r2SCAN run on a-La0.5Ti0.5O1.5N0.17 in contact with 4H-SiC (remark: a learned potential made the glass) finished: insulator density = 5.03 g/cm^3, high-frequency dielectric constant of the insulator = 4.57
TASK run on Sr3Al2P4 (C2/c) finished: calculated energy difference ΔEg between the smallest direct and fundamental band gaps in TASK = 0.00 eV
r2SCAN+rVV10 run on cubic TiC (100) deposited on fcc Al (100) finished: work of separation (WoS) = 2.37 J/m^2, smallest cross-interface atomic separation = 2.00 Å, work function of TiC minus that of Al = 0.308 eV
r2SCAN+rVV10 with HSE06 band edges run on cubic CaS (100) deposited on tetragonal Cu2CdSnS4 (001) finished: hole barrier from CaS into Cu2CdSnS4 = -0.612 eV, electron barrier from Cu2CdSnS4 into CaS = 1.71 eV
r2SCAN+rVV10 with HSE06 band edges run on cubic BaF2 (110) deposited on orthorhombic Ta3N5 (001) finished: hole barrier from BaF2 into Ta3N5 = -5.18 eV, electron barrier from Ta3N5 into BaF2 = 1.42 eV
a dielectric-dependent hybrid+SOC run on interface of LaLuO3 with La0.5Bi0.5Ga0.25Lu0.75O3, (001) orientation, at the in-plane lattice constant of BaZr0.25Hf0.75O3 (remark: this method failed a lab check: barrier for electrons) finished: electron barrier from LaLuO3 into La0.5Bi0.5Ga0.25Lu0.75O3 = -2.18 eV
r2SCAN+rVV10 run on fergusonite NdNbO4 (010) deposited on orthorhombic Ta3N5 (110) finished: work of separation (WoS) = 1.44 J/m^2, smallest cross-interface atomic separation = 2.07 Å, potential step due to the interface dipole = -1.00 eV
r2SCAN run on Ta4Co4Si7 (I4/mmm) (remark: the magnetic order is undecided) finished: largest atomic magnetic moment = 0.19 Bohr magnetons, magnetic polarization J = 0.00 T, modulus of the electron spin polarization P(EF) = 0.00 %, energetic preference for ferromagnetism over the lowest-lying alternative ordering = -2 meV per magnetic atom
r2SCAN+rVV10 run on trigonal MgI2 (0001) deposited on monoclinic Te2O5 (001) finished: work of separation (WoS) = 0.184 J/m^2, smallest cross-interface atomic separation = 3.29 Å, potential step due to the interface dipole = -0.202 eV
r2SCAN+rVV10 run on cubic LaSe (100) deposited on bcc Ta (110) finished: work of separation (WoS) = 1.89 J/m^2, smallest cross-interface atomic separation = 2.72 Å, work function of LaSe minus that of Ta = -2.65 eV
r2SCAN+rVV10 run on rhombohedral RbLaO2 (0001) deposited on cubic Si (100), fit 3 finished: work of separation (WoS) = 0.314 J/m^2, smallest cross-interface atomic separation = 3.62 Å, potential step due to the interface dipole = -3.55 eV
r2SCAN+rVV10 with HSE06 band edges run on rhombohedral NaYS2 (10-14) deposited on cubic BaSnO3 (100) finished: hole barrier from NaYS2 into BaSnO3 = 1.64 eV, electron barrier from BaSnO3 into NaYS2 = 2.24 eV
r2SCAN+rVV10 with HSE06 band edges run on monoclinic Ni3Sn4 (100) on top of columbite CaNb2O6 (110) (remark: this method failed a lab check: a barrier's change between two metals on one substrate) finished: n-type barrier height = 1.22 eV, p-type barrier height = 4.07 eV
r2SCAN+rVV10 run on HfSeS on ZrS2 finished: adhesion energy = 13.6 meV/Å², interlayer distance = 3.32 Å, interface dipole barrier = -0.0313 eV
r2SCAN+rVV10 run on fcc Cu (111) deposited on monoclinic Cu2SnS3 (010) (remark: this method failed a lab check: work of separation) finished: work of separation (WoS) = 1.72 J/m^2
r2SCAN+rVV10 with HSE06 band edges run on tetragonal NbAs (001) on top of cubic BP (110) (remark: this method failed a lab check: a barrier's change between two metals on one substrate) finished: n-type barrier height = 1.35 eV, p-type barrier height = 0.605 eV
r2SCAN+rVV10 run on P-4m2 AlGaAs2(100) [zincblende (110)] on F-43m InP(110) finished: work of separation (WoS) = 1.87 J/m^2, smallest cross-interface atomic separation = 2.37 Å, potential step due to the interface dipole = 0.0686 eV
r2SCAN+rVV10 run on Fm-3m Cu(110) on P21/m ZrTe3(001), fit 2 finished: work of separation (WoS) = 1.31 J/m^2, smallest cross-interface atomic separation = 2.56 Å, work function of Cu minus that of ZrTe3 = -0.441 eV
r2SCAN+rVV10 run on trigonal HfS2 (0001) deposited on rhombohedral CdCN2 (11-20) finished: work of separation (WoS) = 0.350 J/m^2, smallest cross-interface atomic separation = 2.79 Å, potential step due to the interface dipole = 0.272 eV
r2SCAN+rVV10 run on Pm-3m TmMg(111) on Cmcm CaAg(010) finished: work of separation (WoS) = 1.64 J/m^2, smallest cross-interface atomic separation = 2.78 Å, work function of TmMg minus that of CaAg = 0.145 eV
r2SCAN+rVV10 run on tetragonal YB4 (001) deposited on L12 Ni3Si (100) finished: work of separation (WoS) = 4.78 J/m^2, smallest cross-interface atomic separation = 1.93 Å, work function of YB4 minus that of Ni3Si = -0.562 eV
r2SCAN+rVV10 run on fcc Al (110) deposited on cubic K2SiF6 (110), fit 2 finished: smallest cross-interface atomic separation = 2.17 Å, potential step due to the interface dipole = 1.31 eV
r2SCAN run on RhSi on BeTe(110) finished: interfacial energy σ = 1.51 J/m^2
r2SCAN+rVV10 run on fcc Au (111) deposited on trigonal MgCl2 (0001) finished: smallest cross-interface atomic separation = 3.27 Å, potential step due to the interface dipole = 0.626 eV